Nd<sub>3</sub>Cr<sub>11</sub>B<sub>4</sub> [Cmmm]
functional: PBE
lattice parameter a: 5.331 Å
lattice constant b: 9.040 Å
cell parameter along the c axis: 10.18 Å

Pb<sub>2</sub>InVO<sub>6</sub> [Pmm2]
functional: rev-vdW-DF2
lattice parameter a: 3.785 Å
lattice constant b: 7.612 Å
cell parameter along the c axis: 5.104 Å
crystal density: 7.635 g/cm³
average nearest-neighbour interatomic distance: 1.980 Å

InGa<sub>3</sub>Al<sub>2</sub>N<sub>6</sub> [P3m1], +2.4% biaxial strain in the (0001) plane
functional: PBE
lattice parameter a: 3.321 Å
cell parameter along the c axis: 15.69 Å
crystal density: 5.120 g/cm³
average nearest-neighbour interatomic distance: 1.964 Å
smallest first-neighbour distance of nitrogen: 1.901 Å
longest N–neighbour distance in the first coordination sphere: 2.214 Å

ThCr2Si2-type LaPd<sub>2</sub>As<sub>2</sub>, -2% biaxial strain in the (001) plane
functional: LDA
lattice parameter a: 4.161 Å
cell parameter along the c axis: 10.56 Å
crystal density: 9.113 g/cm³
average nearest-neighbour interatomic distance: 2.639 Å
smallest first-neighbour distance of lanthanum: 3.199 Å
longest La–neighbour distance in the first coordination sphere: 3.361 Å